rev-vdW-DF2 run on reaction Rh(CH2CHCHCH2)(Cp)* → Rh(cyclo[CCHCHCHCH])(CH2CHCHCH2)* + H* on Rh(211) precovered with 7.9 O per nm², 1.78 nm² cell (remark: the surface itself rearranges; the layer rearranges into a higher form than its reference, and a lower one may exist) finished: C-H distance in the transition state (breaking bond) = 1.65 Å, magnitude of the transition state's imaginary frequency (rigid slab) = 530 cm-1, net Bader charge on the adsorbate in the transition state = 0.24 e, zero-point correction to the forward barrier = -0.18 eV
rev-vdW-DF2 run on the reaction cyclo[CH2CH2CH2CH2CH2CH2CHCH]* → cyclo[CH2CH2CH2CHCH2CH2CHCH]* + H* on Ir(100) finished: C-H distance in the transition state (breaking bond) = 1.52 Å, magnitude of the transition state's imaginary frequency (rigid slab) = 815 cm-1, net Bader charge on the adsorbate in the transition state = -0.02 e, zero-point correction to the forward barrier = -0.20 eV